{"compound": "3C-SiC", "space_group": "F-43m", "system": "interstitial Si, in its lowest form at each charge", "method": "hybrid DFT (HSE06)", "remark": "not checked against measurements", "relaxation volume in charge state +4 with the Fermi level at the valence band maximum [Å³]": 9.4, "charge-state +4 relaxation volume, Fermi level pinned to the conduction band edge [Å³]": 7.8, "linear strain dependence of the formation energy under in-plane biaxial tension on (001), defect charge +4, Fermi level pinned at the valence band edge [meV/%]": -181, "dE_f/dε (uniaxial stress ∥ [110], tensile ε > 0, q = +4, EF = E_VBM) [meV/%]": -96}
{"compound": "(11-20)-plane 180° domain wall of wz-MgSe", "system": "armchair IDB, -3% biaxial strain in the c-plane", "method": "r²SCAN+rVV10", "remark": "not checked against measurements; small changes of the gap are unreliable", "computed electronic band gap (of a single domain, on the supercell's k-mesh) [eV]": 3.36, "computed electronic band gap (with the walls, on the supercell's k-mesh) [eV]": 3.42, "valence band maximum relative to that of a single domain [eV]": -0.02, "conduction band minimum relative to that of a single domain [eV]": 0.05}
{"compound": "tetragonal (P42/nmc) ZrO2 with Gd on 12.5% of the cation sites, Ti on 6.25% of the cation sites and compensating vacancies on 3.12% of the O sites", "system": "stress-free, one quasi-random Zr26Gd4Ti2O62 cell", "method": "r²SCAN+rVV10", "mean Bader charge on Gd atoms [e]": 2.22, "mean Bader charge on Zr atoms [e]": 2.69, "mean Bader charge on Ti atoms [e]": 2.33, "mean Bader charge on O atoms [e]": -1.35}
{"compound": "TiN(001)/m-ZrO2(010)/TiN(001) stack with 5.5 extra O atoms per nm²", "system": "Ti atom (bonded to 3 O at 1.89 to 2.07 Å and 4 N at 2.16 to 2.41 Å; 0.7 Å outside the electrode's outer plane) in a stack", "method": "PBEsol ΔSCF on r²SCAN geometries", "remark": "atoms' shifts narrowly missed their lab check; one small model of the interface", "Ti 2p3/2 core-electron binding energy (CEBE) from the Fermi level, with one-line calibration to experiment [eV]": 456.82, "Ti 2p BE shift vs. the electrode-interior average [eV]": 1.33, "Ti 2p BE shift due to initial-state effects, relative to the average BE inside the electrode [eV]": 1.30, "final-state term of ΔEB(Ti 2p) relative to the mean EB in the electrode interior [eV]": 0.03}
{"compound": "(001)-oriented GaAs with a clean c(4×4)α surface", "system": "reaction AsH3(g) → AsH2* + H* (dissociative adsorption; AsH2 goes to the Ga atom and H to the As atom) at the two atoms of one dimer (bare Ga and bare As), mid-block dimer, 1.28 nm² periodic cell", "method": "transition-state theory on HSE06-D3(BJ)//r²SCAN+rVV10", "remark": "r2SCAN+rVV10 missed its lab check on barriers", "log10 r (r in s⁻¹ per free site), from the gas phase at 1 Torr and 400 °C": -0.6, "log10 r (r in s⁻¹ per free site), from the gas phase at 1 Torr and 550 °C": 0.0, "log10 r (r in s⁻¹ per free site), from the gas phase at 1 Torr and 700 °C": 0.5, "log k (base 10, s⁻¹) referenced to the adsorbed state, T = 400 °C": 4.1, "log k (base 10, s⁻¹) referenced to the adsorbed state, T = 550 °C": 5.7, "log k (base 10, s⁻¹) referenced to the adsorbed state, T = 700 °C": 6.8}
{"compound": "gas-phase dissociation Zr(NH2)(NMe2)⁺ → Zr(NH2)⁺ + NMe2", "method": "ωB97M-V//ωB97X-D3(BJ)", "remark": "not checked against measurements", "D(0 K) [eV]": 4.11}
{"compound": "bare ruthenium(0001)", "system": "reaction [CHO2]* + HfCp(NMe2)3 → NMe2* + [CHO2]Hf(C5H5)(NMe2)2* (HfCp(NMe2)3 = (cyclopentadienyl)tris(dimethylamido)hafnium) at a full inhibitor layer of HCOOH (bound by HCOOH → CHO2* + ½ H2; 7.6 per nm²), less one molecule per cell,, slab cell with a surface area of 1.57 nm²", "method": "r²SCAN+rVV10", "Hf–O distance between the reacting atoms in the transition state [Å]": 2.21, "Hf–N distance between the reacting atoms in the transition state [Å]": 2.74, "N–Ru distance between the reacting atoms in the transition state [Å]": 2.86}
{"compound": "Ge dangling bond with two Ge and one O back bonds near the Ge(001)/HfO2 interface", "system": "depth 0.3 Å in the Ge, lower (001) face against HfO2, interface 2", "method": "TASK", "remark": "one site in one model; the same calculation in HSE06 failed its lab check on Si and SiC", "(0/-1) charge transition level above the Ge VBM [eV]": 0.05}
{"compound": "surface reaction MoO(NH3)Cl4(ads) → MoO(NH2)Cl4(ads) + H(ads) on the Mo/N-terminated (001) plane of β-Mo2N", "method": "optB88-vdW//rev-vdW-DF2", "remark": "this method puts whole depositions too far uphill", "energy of reaction with all species adsorbed separately [eV]": 0.17}
{"compound": "reaction SiF(CH2SiH3)3 + H2O → SiH3(CH3) + SiF(OH)(CH2SiH3)2 in aqueous solution", "system": "undissociated solutes at 1 mol L⁻¹ in pure water, no explicit solvent molecules", "method": "DLPNO-CCSD(T)/CBS//B3LYP-D4 plus ωB97M-V/SMD solvation", "remark": "checked against only a few measurements", "change in Gibbs energy on reaction at 25 °C [kJ mol⁻¹]": -96.1}
{"compound": "gas-phase dissociation Co(OMe)⁻ → Co + OCH3⁻", "method": "ωB97M-V//ωB97X-D3(BJ)", "remark": "not checked against measurements", "D(0 K) [eV]": 2.78}
{"compound": "chlorine-terminated Ge(001)-2×1 surface", "system": "reaction SiCl2(g) + Cl* → SiCl3* (insertion in a surface bond) at a surface Sn atom next to Ge, lateral cell area of 2.56 nm²", "method": "RPBE//r²SCAN+rVV10", "remark": "not checked against measurements", "energy change on going from the separated reactants to the product [eV]": -1.13}
{"compound": "parallel bilayer of SnSe2 on ZrSe2 with its upper layer shifted 5/6 of the cell's long diagonal from AbC CaB stacking", "system": "sites lettered from the bottom, anions in capitals, strained to a common lattice, AbC AbC is at 1/3", "method": "r²SCAN+rVV10", "remark": "not checked against measurements", "ΔE relative to AbC AbC stacking [meV per unit cell]": 55.92, "d_int (distance between the layers' facing atomic planes) [Å]": 3.504, "potential step ΔV (upper minus lower vacuum) [mV]": 58.9}
{"compound": "TaN", "space_group": "P-6m2, hexagonal", "system": "WC prototype, [2-1-10] tensile loading, all other stresses zero", "method": "DFT (r2SCAN)", "lateral strain normal to both the tensile axis and [0001] at 1% elongation [%]": -0.3, "lateral strain normal to both the tensile axis and [0001] at 2.5% elongation [%]": -0.7, "lateral strain normal to both the tensile axis and [0001] at 5% elongation [%]": -1.3, "lateral strain normal to both the tensile axis and [0001] at 7.5% elongation [%]": -1.9, "lateral strain normal to both the tensile axis and [0001] at 10% elongation [%]": -2.6, "lateral strain normal to both the tensile axis and [0001] at 12.5% elongation [%]": -3.2}
{"compound": "gas-phase reaction Sn(iPr)Cl3 → SnHCl3 + propene", "method": "CCSD(T)//PBE0-D3(BJ)", "remark": "not checked against measurements", "reaction enthalpy at 298 K [kJ mol⁻¹]": 124.9}
{"compound": "low-k organosilicate glass (SiCOH) with a 1:1 CH3:Si ratio (Si22C22O33H66 supercell)", "system": "one triplet O2 molecule, closest guest–host pair O···H at 2.51 Å, in one cell's bottleneck centred 1.83 Å from the nearest atom of the glass without the guest", "method": "PBE0-D3(BJ) on r²SCAN+rVV10 geometries", "remark": "not checked against measurements; the glass is a bond-switching model; the search can miss sites where the gas takes an electron or reacts; the top is approximate, as no saddle converged", "overall permeation barrier along the optimal minimum-energy path (MEP) through the glass, referenced to the isolated gas species [eV]": 0.07, "diffusion barrier (highest point on the lowest-barrier path through the glass, relative to the lowest-energy site) [eV]": 0.22}
{"compound": "the aqueous cleavage of the Si-Br bond of SiH2(SiH3)-Br (a cluster model of silicon after a halogen's etch) by HF", "system": "3 further explicit waters, etchant at 1 mol/L, associative path", "method": "DLPNO-CCSD(T)/CBS//B3LYP-D4 plus ωB97M-V/SMD solvation", "remark": "this method missed its lab check; no saddle was found, so a constrained structure stands in for it", "ΔG‡(TS2) with respect to the separated reactants for Si–Br bond scission at 25 °C [kJ mol⁻¹]": 39.1}
{"compound": "free pair of neutral cobalt and tantalum atoms", "system": "lowest-energy electronic solution found, vs. two non-interacting atoms", "method": "scalar-relativistic Hartree-Fock", "remark": "not checked against measurements; lacks spin-orbit coupling, which matters here", "E_int at R = 1.6 Å [eV]": 10.61, "E_int at R = 1.8 Å [eV]": 5.546, "E_int at R = 2 Å [eV]": 2.740}
{"compound": "one H2 molecule on free-standing monolayer h-BN with a ten-atom hole (two fused rings) whose 8 rim atoms each carry one H", "system": "the relaxed defect's two sides differ, and one is called the upper", "method": "transition-state theory on r²SCAN+rVV10", "remark": "not checked against measurements; rough, by a factor of ten or more; no tunnelling", "log10 of the crossing frequency in s⁻¹ through a single pore from the gas at 1 bar, 25 °C": 6.0, "log10(A/s⁻¹) for barrier crossing through the sheet, per pore, from the gas at 1 bar and 25 °C": 6.9, "log10 of the crossing frequency in s⁻¹ through a single pore from the gas at 1 bar, 400 °C": 7.1, "log10(A/s⁻¹) for barrier crossing through the sheet, per pore, from the gas at 1 bar and 400 °C": 7.5}
{"compound": "amorphous InGaZnO4 (cooled at 270 K/ps)", "system": "Zn atom (bonded to 4 O at 1.89 to 2.06 Å), defect-free, quenched sample 8", "method": "DFT (r2SCAN)", "remark": "such values missed their lab check; a learned potential made the glass", "C_Q(⁶⁷Zn) [MHz]": -23.6, "electric-field-gradient (EFG) asymmetry η": 0.45}
{"compound": "a free-standing (110) film of 10 cation layers cut from anatase (I41/amd) TiO2", "system": "bare", "method": "HSE06 on r²SCAN+rVV10 geometries", "remark": "not checked against measurements; the k-mesh can miss a band edge", "mean ionization potential (IP) of the top and bottom surfaces [eV]": 8.00, "electron affinity averaged over both surfaces [eV]": 4.05, "computed electronic band gap (counting any surface states) [eV]": 3.95}
{"compound": "polar orthorhombic (Pca21) ZrO2 with Er on 6.25% of the cation sites and compensating vacancies on 1.56% of the O sites", "system": "(001) film at -2% biaxial strain, one quasi-random Zr30Er2O63 cell", "method": "DFT (PBEsol)", "remark": "not checked against measurements", "average clamped static dielectric constant": 25.1, "low-frequency dielectric constant along the growth direction at constant strain": 28.7, "average ion-clamped dielectric constant ε∞": 5.43, "εa at fixed strain (static, long axis)": 20.9, "static dielectric tensor component ε22 at constant strain": 25.6, "static dielectric constant along the polar c axis at fixed strain": 28.7}
{"compound": "Cu", "space_group": "Fm-3m, cubic", "system": "(111) cleavage with He occupying interstitial sites on the fracture plane, 4.52 He atoms/nm² (1 per 4 primitive surface cells), charge-neutral supercell, cleaved between atomic layers 2.06 Å apart", "method": "DFT (r2SCAN)", "remark": "the guests' form in the crystal is probably only metastable", "normal traction Tn at rigid opening δ = 0.25 Å [GPa]": 6.79, "normal traction Tn at rigid opening δ = 0.45 Å [GPa]": 8.29, "normal traction Tn at rigid opening δ = 0.58 Å [GPa]": 8.49, "normal traction Tn at rigid opening δ = 0.65 Å [GPa]": 8.42, "normal traction Tn at rigid opening δ = 0.9 Å [GPa]": 7.70, "normal traction Tn at rigid opening δ = 1.4 Å [GPa]": 5.46}
{"compound": "cubic Y2O3", "space_group": "Ia-3", "system": "La on Y's site, on the 8a site with 6 O neighbours at a mean 2.28 Å", "method": "r²SCAN with HSE06 band edges", "remark": "less sure for a partly filled d or f shell; the carriers may be the host's own; a charge may not be stable; the host's gap may be too narrow", "acceptor level (0/−1) above Ev [eV]": 5.29, "acceptor level (0/−1) below Ec [eV]": 0.36}
{"compound": "aqueous cleavage of the Zn-O bond of Zn(OH)(H2O)2-OSn(OH)3 (a cluster model of an oxide of In, Ga, Zn or Sn, such as IGZO or ITO) by F⁻", "system": "3 extra explicit H2O, [etchant] = 1 M, incoming ligand coordinates to the metal first", "method": "ωB97M-V/SMD//B3LYP-D4", "remark": "this method missed its lab check; includes the metal's uptake of water; the metal may hold too few waters; forms with a further bridge, which can be much lower, were left out", "electronic energy of the pre-reaction complex with respect to the separated reactants [kJ mol⁻¹]": -146.0, "electronic energy of transition state 1 (zinc–fluorine bond formation) referenced to the infinitely separated reactants [kJ mol⁻¹]": -128.8, "ΔEel of the intermediate vs. separated reactants (scissile bond intact, new non-aqua ligand on the metal) [kJ mol⁻¹]": -178.7, "electronic energy of TS2 (Zn-O bond cleavage) relative to the separated reactants [kJ mol⁻¹]": -142.5, "electronic energy of the post-reaction complex with respect to the separated reactants [kJ mol⁻¹]": -152.8}
{"compound": "vacant O site near the boundary between non-crystalline Al2O3 and non-crystalline InGa3Zn2O8", "system": "2.6 Å deep in a-InGa3Zn2O8, measured from interface 1", "method": "HISS", "remark": "one site in one model; a metastable level in HSE06; the glass itself may hold the carrier; includes a wider rearrangement of the stack; a lower structure may be missing; the same calculation in HSE06 missed its lab check", "+2/+1 CTL referenced to the VBM of amorphous InGa3Zn2O8 [eV]": 3.79}
{"compound": "hydroxylated low-cristobalite SiO2(101) with 4.9 non-geminal silanols per nm²", "system": "etch step (*O)2(*S)SiF + H(g) → (*O)(*S)SiF• + *OH (H• breaking the Si-O back bond, from the O side; S in place of one of the site's O neighbours), A = 1.63 nm² per surface cell", "method": "transition-state theory on HSE06-D3(BJ)//r²SCAN+rVV10", "remark": "this method missed its lab check on barriers; a lower path may exist; semilocal DFT tends to lower or remove radicals' barriers", "log10 r (r in s⁻¹ per free site) from the gas phase at 1 Torr, 25 °C": -22.4, "log10 r (r in s⁻¹ per free site) from the gas phase at 1 Torr, 250 °C": -10.5, "log10 r (r in s⁻¹ per free site) from the gas phase at 1 Torr, 600 °C": -4.2}
{"compound": "H-covered TiN(100) at a coverage of 5.6 H atoms/nm², starting from the clean surface", "system": "removal of one surface atom as TiH(g), A = 0.71 nm² per surface cell", "method": "rev-vdW-DF2//r²SCAN+rVV10", "remark": "not checked against measurements; a rebuilt layer, which a real surface needn't reach; an upper bound", "energy cost of removal at the easiest site found, with any ligands abstracted from the surface [eV]": 7.78}
{"compound": "H-terminated Si(100)-(2×1) with one H per dimer atom", "system": "reaction Si-H* + TaCl5 → Si-TaCl4* + HCl (ligand exchange on a hydrogen-ended surface), lateral cell size 1.18 nm²", "method": "r²SCAN+rVV10", "length of the new tantalum–silicon bond in the reaction product [Å]": 2.62}
{"compound": "a shorted capacitor of polar (Pca21) Hf0.5Zr0.5O2 (001) between Mo-ended MoN(0001) electrodes", "system": "8 cation planes thick, ordered alloy, NiAs-type MoN strained to fit the film, abrupt single-domain model, polarization counted from cubic fluorite", "method": "TASK on r²SCAN+rVV10 geometries", "remark": "not checked against measurements; the electrode is strained by up to 8.1%", "normal component of the electric field within the film (negative if directed against the polarisation) [MV/cm]": 4.6}
{"compound": "pristine Cu(111) compared with an amorphous Si3N4 surface carrying 4.3 NH2 and 4.3 NH groups per nm²", "system": "initial uptake of tetrakis(tert-butoxo)hafnium after the inhibitor aniline (100 Pa; a layer with a one-molecule gap in each cell wherever it stays), precursor partial pressure 10 Pa", "method": "transition-state theory on optB88-vdW//r²SCAN+rVV10 (no better than guessing on published processes)", "remark": "r2SCAN+rVV10 missed its lab check on sticking probabilities; first steps on ideal surfaces, not a film's selectivity; one patch of a glass that a learned potential made; the limits are for a further step that takes 1 s or no time; the slab has a lower form; this approach missed its lab check on selectivity; uptake on Cu(111) is rough", "lower bound on the orders of magnitude by which uptake is faster on Cu(111) than on Si3N4 at 250 °C": -3.7, "lower bound on the orders of magnitude by which uptake is faster on Cu(111) than on Si3N4 at 350 °C": -4.7, "upper limit of log10 of the uptake rate on Cu(111) over that on Si3N4 at 250 °C": -0.7, "upper limit of log10 of the uptake rate on Cu(111) over that on Si3N4 at 350 °C": -0.3}
{"compound": "RuAl", "space_group": "Pm-3m, cubic", "system": "substitutional Mg on the Al site at the [001](110) unstable stacking fault", "method": "RPBE on r²SCAN geometries", "remark": "not checked against measurements; the straight path's top, though a path that relaxes sideways is lower", "E_seg at the site nearest the fault plane, negative for binding [eV]": -0.151, "segregation energy at the lowest-energy site near the fault (negative = bound) [eV]": -0.164}